Calculated properties

With r2SCAN, we obtain for Ti2Ni3Al [Cmmm] an energy of formation of -0.46 eV/atom.
Calculations on the rubidium scandium chromium selenide Rb3ScCr2Se6 [No. 12] with r2SCAN+rVV10 yield an energy of formation of -1.34 eV/atom.
Calculations on RbAg2As3Se6 [P21/c] with r2SCAN+rVV10 yield an energy of formation of -0.34 eV/atom.
Calculations on ZrTi2V [P4/mmm] with r2SCAN yield an energy of formation of 0.03 eV/atom.
Calculations on intermetallic CoNi3Rh2 [No. 12] with r2SCAN yield an energy of formation of 0.04 eV/atom.
Calculations on the sodium gadolinium bromide NaGdBr4 [No. 2] with r2SCAN+rVV10 yield an energy of formation of -1.99 eV/atom.
With r2SCAN, we obtain for LaCo2SiC [No. 63] an energy of formation of -0.37 eV/atom.
With r2SCAN+U, we obtain for Rb2MnCl2F4 [No. 139] an energy of formation of -2.49 eV/atom.
With r2SCAN, we obtain for intermetallic Sc3HfPd4 [No. 166] an energy of formation of -0.83 eV/atom.
With r2SCAN, we obtain for the strontium lanthanum nickel arsenide SrLaNi2As2 [No. 164] an energy of formation of -1.04 eV/atom.
Calculations on Nb4WMo5 [P4/mmm] with r2SCAN yield an energy of formation of -0.12 eV/atom.
Calculations on BaCa2Al2Ge2 [Immm] with r2SCAN yield an energy of formation of -0.59 eV/atom.
Calculations on intermetallic LaPt2CuAl [No. 119] with r2SCAN yield an energy of formation of -0.93 eV/atom.
Calculations on ErCu2PuO2S2 [P4mm] with r2SCAN yield an energy of formation of -2.15 eV/atom.
With r2SCAN, we obtain for intermetallic Ni9In2Sn [No. 123] an energy of formation of -0.07 eV/atom.
With r2SCAN, we obtain for Sc3MnB7 [Cmcm] an energy of formation of -0.82 eV/atom.